{"compound": "Ti4ZnGa11", "space_group": "P4mm", "system": "niobium incorporated on the titanium sublattice (Nb(Ti)) (site 3 of 4), 12.5% Nb", "method": "r2SCAN meta-GGA", "near-Fermi-level density of states (DOS, window half-width ≈ 0.4 eV) [states/eV per atom]": 0.281}
{"compound": "Nb2V2CN3", "space_group": "P3m1", "system": "neutral nitrogen self-interstitial (N(i)), 32-atom cell, from the pure elements", "method": "r2SCAN meta-GGA", "formation energy E_f [eV]": 3.8}
{"compound": "LaBi2AlO6", "space_group": "R3", "system": "neutral lanthanum-on-bismuth antisite (La(Bi)) (site 1 of 2), 30-atom cell", "method": "HSE06 hybrid DFT", "computed widest DOS gap near the Fermi level E_F [eV]": 3.735, "computed HOMO-LUMO gap [eV]": 3.735}
{"compound": "Sr3La3ScSe8", "space_group": "R-3m", "system": "neutral vacant lanthanum site (Va(La)), 30-atom cell", "method": "OFR2", "near-Fermi-level density of states (DOS, window half-width ≈ 0.4 eV) [states/eV per atom]": 0.208}
{"compound": "ScRu2RhGa4", "space_group": "R-3m", "system": "aluminum incorporated on the gallium sublattice (Al(Ga)) (next to 6 Ga, 3 Rh, 4 Ru and 1 Sc), 1 in 16", "method": "r2SCAN meta-GGA", "a-axis length [Å]": 4.293, "c-axis lattice parameter [Å]": 21.76, "mean dopant-site bond length (CN = 14) [Å]": 2.795, "relative change in mean atomic volume [%]": -0.006}
{"compound": "Mg2Cd2Zn2Se5S", "space_group": "C2", "method": "GGA-PBEsol", "bulk modulus [GPa]": 56}
{"compound": "anti-CdI2-type Ti2O", "space_group": "P-3m1", "system": "phosphorus incorporated on the oxygen sublattice (P(O)), 1 in 9", "method": "HSE06 hybrid DFT", "near-Fermi-level density of states (DOS, window half-width ≈ 0.4 eV) [states/eV per atom]": 0.257}
{"compound": "Zr6RuBi2", "space_group": "P31m", "system": "neutral vacant bismuth site (Va(Bi)), 27-atom cell", "method": "GGA-PBEsol", "near-Fermi-level density of states (DOS, window half-width ≈ 0.4 eV) [states/eV per atom]": 1.033}
{"compound": "Na2TlPO4", "space_group": "I-42m", "system": "(100) slab, 8.4 Å film", "method": "PBEsol+D3(BJ)", "VBM depth below vacuum [eV]": 5.3}
{"compound": "Ru2IrSi3", "space_group": "P4/mmm", "method": "GGA-PBEsol", "bulk modulus [GPa]": 276}
{"compound": "HfPdSi", "space_group": "Pnma", "system": "neutral hafnium-on-palladium antisite (Hf(Pd)), 24-atom cell, from the pure elements", "method": "GGA-PBEsol", "formation energy E_f [eV]": 2.0}
{"compound": "ZrNiCuSi2", "space_group": "I-4m2", "system": "niobium incorporated on the zirconium sublattice (Nb(Zr)), 1 in 5", "method": "HSEsol", "near-Fermi-level density of states (DOS, window half-width ≈ 0.4 eV) [states/eV per atom]": 0.213}
{"compound": "PbSnS2", "space_group": "R-3m", "system": "neutral vacant tin site (Va(Sn)), 32-atom cell", "method": "r2SCAN+rVV10", "computed HOMO-LUMO gap [eV]": 0.183}
{"compound": "Cs2NaTlF6", "space_group": "Fm-3m", "system": "Si substituting for Tl, 1 in 4", "method": "TASK", "remark": "doubtful", "net μ_spin per cell [μB]": 1.006}
{"compound": "BaSrTe2", "space_group": "R3m", "system": "arsenic incorporated on the tellurium sublattice (As(Te)) (site 2 of 2), 1 in 14", "method": "MACE-MPA-0 (machine-learned potential)", "energy of substitution [eV]": 1.8}
{"compound": "ZnReF6", "space_group": "R-3", "system": "(11-20) slab, 10.3 Å film", "method": "r2SCAN meta-GGA", "maximum atom-resolved spin moment [μB]": 1.746}
{"compound": "Au2Ag3", "space_group": "C2/m", "system": "(001) slab, 9.1 Å film", "method": "GGA-PBEsol", "work function Φ [eV]": 4.5}
{"compound": "hexagonal Ti3Sn", "system": "(10-11) slab, 3.4 Å film", "method": "GGA-PBEsol", "near-Fermi-level density of states (DOS, window half-width ≈ 0.2 eV) [states/eV per atom]": 1.576}
{"compound": "Ag2O3", "space_group": "Fdd2", "system": "(110) slab, 16.2 Å film", "method": "HSE06 hybrid DFT", "computed smallest direct gap [eV]": 0.951}
{"compound": "Ca2Fe2O4BrCl", "space_group": "Cm", "method": "MS-B86bl", "magnetization M [μB/atom]": 1.0}
{"compound": "ZnCrAlS4", "space_group": "Imma", "system": "neutral aluminum-on-zinc antisite (Al(Zn)), 28-atom cell", "method": "HSE06 hybrid DFT", "remark": "doubtful: the moment doesn't fit the electron count, so bands are partly filled on this k-mesh", "computed widest DOS gap near the Fermi level E_F [eV]": 1.920, "computed HOMO-LUMO gap [eV]": 0.000, "net μ_spin per cell [μB]": 12.75, "maximum atom-resolved spin moment [μB]": 3.148}
{"compound": "NbW2Pt2Si6", "space_group": "Cm", "method": "PET-OMAD-S (machine-learned potential)", "Debye temperature Θ_D from the average sound velocity [K]": 364.4}
{"compound": "Zr2TaSe6", "space_group": "C2/m", "system": "sheet, 2 layers", "method": "r2SCAN+D3(BJ)", "mean distance to the closest neighbouring atom [Å]": 2.633, "vertical distance between the top and bottom atoms [Å]": 9.605, "mean interlayer distance [Å]": 6.355}
{"compound": "HfSeTe", "space_group": "Cm", "system": "neutral vacant selenium site (Va(Se)) (site 3 of 3), 27-atom cell", "method": "rVV10", "average outward movement of the atoms coordinating the defect site [Å]": 0.322, "max. displacement of host atoms [Å]": 0.325}